Simulation summary

According to HSE06 hybrid DFT, Ag5CrBr8 [Cmmm] has a theoretical least direct gap of 1.74 eV.
According to HSE06 hybrid DFT, rhombohedral O6PbSrTl2 [R3, #146] has a theoretical least direct gap of 1.00 eV, a theoretical band gap with spin-orbit coupling of 0.97 eV and a theoretical least direct gap with spin-orbit coupling of 0.98 eV.
According to HSE06 hybrid DFT, BaSb2B2O7 [R32] has a theoretical least direct gap of 4.14 eV, a theoretical band gap with spin-orbit coupling of 3.58 eV and a theoretical least direct gap with spin-orbit coupling of 4.02 eV.
At the HSE06 hybrid DFT level, trigonal CsInMo2O8 [P-3m1, #164] shows a theoretical least direct gap of 5.75 eV and a theoretical band gap with spin-orbit coupling of 5.75 eV.
At the HSE06 hybrid DFT level, monoclinic C12H11NO3 [Pc, #7] shows a theoretical least direct gap of 4.44 eV and a theoretical band gap with spin-orbit coupling of 4.15 eV.
According to HSE06 hybrid DFT, monoclinic AgC2Cs2O6 [C2/m, #12] has a theoretical least direct gap of 1.82 eV.
At the GW (G0W0 from r2SCAN) level, Sr2MnO4 [I4/mmm] shows a theoretical least direct gap of 2.58 eV, a theoretical band gap with spin-orbit coupling of 2.55 eV, a quasiparticle weight at valence top of 0.70 and a quasiparticle weight at conduction bottom of 0.70.
According to HSE06 hybrid DFT, trigonal BaCaF6V [P-31c, #163] has a theoretical least direct gap of 3.26 eV.
At the HSE06 hybrid DFT level, CoBO3 [R-3c] shows a theoretical least direct gap of 3.31 eV and a theoretical band gap with spin-orbit coupling of 3.25 eV.
According to HSE06 hybrid DFT, orthorhombic O9Ta2Zn4 [Pbcn, #60] has a theoretical least direct gap of 5.19 eV, a theoretical band gap with spin-orbit coupling of 5.03 eV and a theoretical least direct gap with spin-orbit coupling of 5.18 eV.
At the HSE06 hybrid DFT level, monoclinic Cs2La2S6U [C2/m, #12] shows a theoretical least direct gap of 2.73 eV.
According to HSE06 hybrid DFT, triclinic Ni(UO2)2(PO4)2·12H2O [P-1, #2] has a theoretical least direct gap of 4.23 eV and a theoretical band gap with spin-orbit coupling of 4.08 eV.
According to HSE06 hybrid DFT, monoclinic Br4LiSrTl [P2_1/m, #11] has a theoretical least direct gap of 5.18 eV, a theoretical band gap with spin-orbit coupling of 4.54 eV and a theoretical least direct gap with spin-orbit coupling of 4.78 eV.
At the HSE06 hybrid DFT level, orthorhombic Cs2GaI6Ti [Immm, #71] shows a theoretical least direct gap of 2.02 eV and a theoretical band gap with spin-orbit coupling of 1.92 eV.
At the HSE06 hybrid DFT level, triclinic Br4KTi [P-1, #2] shows a theoretical least direct gap of 2.94 eV.
At the r2SCAN+U level, monoclinic CoCu2F6 [Cc, #9] shows a theoretical least direct gap of 1.47 eV.
According to HSE06 hybrid DFT, orthorhombic AuGeInS3 [Cmcm, #63] has a theoretical least direct gap of 1.30 eV, a theoretical band gap with spin-orbit coupling of 1.23 eV and a theoretical least direct gap with spin-orbit coupling of 1.26 eV.
According to HSE06 hybrid DFT, triclinic C15H10F2O [P-1, #2] has a theoretical least direct gap of 2.85 eV and a theoretical band gap with spin-orbit coupling of 2.81 eV.
At the GW (G0W0 from r2SCAN) level, tetragonal hafnium titanate [I4_1md, #109] shows a theoretical least direct gap of 4.33 eV, a quasiparticle weight at valence top of 0.74, a quasiparticle weight at conduction bottom of 0.74, a theoretical band gap with spin-orbit coupling of 4.14 eV and a theoretical least direct gap with spin-orbit coupling of 4.32 eV. When HfTiO4 (orthorhombic, Pbcn) is measured, the optical gap is 3.42 eV (film, as deposited, indirect allowed transition, XPS Hf:Ti 0.48:0.52, optical absorption).
At the HSE06 hybrid DFT level, C12H12FeO6 [P21/c] shows a theoretical least direct gap of 1.28 eV.
At the HSE06 hybrid DFT level, monoclinic C16H14O2 [P2_1, #4] shows a theoretical least direct gap of 3.88 eV and a theoretical band gap with spin-orbit coupling of 3.88 eV.
At the HSE06 hybrid DFT level, monoclinic BiFeO6Pb2 [C2/m, #12] shows a theoretical least direct gap of 2.01 eV and a theoretical band gap with spin-orbit coupling of 1.90 eV.
According to HSE06 hybrid DFT, rhombohedral Ag3ITe [R3, #146] has a theoretical least direct gap of 1.64 eV, a theoretical band gap with spin-orbit coupling of 1.36 eV and a theoretical least direct gap with spin-orbit coupling of 1.39 eV.
According to HSE06 hybrid DFT, PuOF [P4/nmm] has a theoretical least direct gap of 3.09 eV.